Computed values

With DFT-r2SCAN, we obtain for orthorhombic SrNi₂Ga₂ (Fddd) a real part ε_1 of the complex permittivity for 633 nm light of -5.8 and an imaginary part of the dielectric function at 633 nm of 11.